Calculated properties

Within HSE06, HgAlBSnO6 (R3, No. 146) is found to have a ΔEf of -1.8 eV/atom.
In12C2PN3 (P1, No. 1) was studied in r²SCAN, where its ΔEf equals 0.3 eV/atom.
Within rev-vdW-DF2, a sheet of VTe2 (R3m) (1 layer) is found to have a ΔEf of -0.2 eV/atom.
CoPt2Si3 (cobalt platinum silicide) (P21/m, No. 11) was studied in BEEF-vdW, where its ΔEf equals -0.5 eV/atom.
Within LDA, ordered PbSnSTe0.75Se0.25 (Cm, No. 8) (remark: doubtful: it includes the strain energy of another functional's geometry) is found to have a ΔEf of -0.4 eV/atom.
Within MACE-MPA-0 (machine-learned potential), Mo2Sb3 (molybdenum antimonide) (C2/m, No. 12) is found to have a ΔEf of 0.0 eV/atom.
Within PET-OMAD-S (machine-learned potential), Mg8SbAs3N2 (Amm2, No. 38) is found to have a ΔEf of -0.6 eV/atom.
Mg3Si2 (magnesium silicide) (P4/mbm, No. 127) was studied in PET-OMAD-S (machine-learned potential), where its ΔEf equals -0.1 eV/atom.
Within HSE06, Y2IrGe (yttrium iridium germanide) (P21/m, No. 11) (remark: doubtful: it includes the strain energy of another functional's geometry) is found to have a ΔEf of -1.0 eV/atom.
C3Sn3Si2 (Cm) was studied in GGA-PBEsol, where its ΔEf equals 0.6 eV/atom.
Within GGA-PBEsol, BaAs (barium arsenide) (P-62m, No. 189) is found to have a ΔEf of -1.1 eV/atom.
CsRbPdS2 (cesium rubidium palladium sulfide) (Imm2, No. 44) was studied in HSE06, where its ΔEf equals -1.0 eV/atom.
Within PET-OMat-S (machine-learned potential), ordered HfTe0.75Se0.25 (C2, No. 5) is found to have a ΔEf of -0.7 eV/atom.
Within PET-OMAD-S (machine-learned potential), LaScPt2Zn (I-4m2) is found to have a ΔEf of -1.0 eV/atom.
Within r²SCAN, SrAu2Ga2Sn intermetallic (P-3m1, No. 164) is found to have a ΔEf of -0.4 eV/atom.
Within MACE-MPA-0 (machine-learned potential), Ag2Cu3Al2 intermetallic (C2/m, No. 12) is found to have a ΔEf of -0.1 eV/atom.
Within GGA-PBEsol, ordered ScSbSe0.25S0.75 (I4mm, No. 107) is found to have a ΔEf of -1.1 eV/atom.
Within MACE-MPA-0 (machine-learned potential), ordered Sr0.5Ca1.5YO3 (Cm, No. 8) is found to have a ΔEf of -3.0 eV/atom.
Cd4O2SeS (I-4, No. 82) was studied in MACE-MPA-0 (machine-learned potential), where its ΔEf equals -0.9 eV/atom.
ordered InP0.2As0.4Sb0.4 (Imm2, No. 44) was studied in PET-OMat-S (machine-learned potential), where its ΔEf equals -0.2 eV/atom.
Within SevenNet-0 (machine-learned potential), Sr4Mg3Al intermetallic (P4/mmm, No. 123) is found to have a ΔEf of 0.0 eV/atom.
tin sesquioxide (R-3, No. 148) was studied in LAK (remark: doubtful: it includes the strain energy of another functional's geometry), where its ΔEf equals -1.7 eV/atom.
Within r²SCAN, Mg3La3PdIn2 intermetallic (P-62m, No. 189) is found to have a ΔEf of -0.6 eV/atom.
chalcopyrite In0.5Ga0.5As was studied in r2SCAN+SOC (remark: doubtful: it includes the strain energy of another functional's geometry), where its ΔEf equals -0.4 eV/atom.
Within LDA, Zr2MoCu intermetallic (P4/mmm, No. 123) (remark: doubtful: it includes the strain energy of another functional's geometry) is found to have a ΔEf of -0.1 eV/atom.
TiNb2Mo6 intermetallic (P-31m, No. 162) was studied in GGA-PBEsol, where its ΔEf equals -0.1 eV/atom.
SrSc4Ni5 intermetallic (P4/mmm, No. 123) was studied in GGA-PBEsol, where its ΔEf equals -0.4 eV/atom.
Pd8Cu (I4/mmm) was studied in HSE06 (remark: doubtful: it includes the strain energy of another functional's geometry), where its ΔEf equals -0.1 eV/atom.
Ca4GeTeSe4 (I4/m, No. 87) was studied in GGA-PBEsol, where its ΔEf equals -1.6 eV/atom.
La2SnO (P4/nmm) was studied in r2SCAN+D3(BJ), where its ΔEf equals -2.1 eV/atom.
Y3Ag2Si4 (yttrium silver silicide) (C2/m, No. 12) was studied in GGA-PBEsol, where its ΔEf equals -0.7 eV/atom.
BaSrAgBi intermetallic (F-43m, No. 216) was studied in PET-OMat-S (machine-learned potential), where its ΔEf equals -0.6 eV/atom.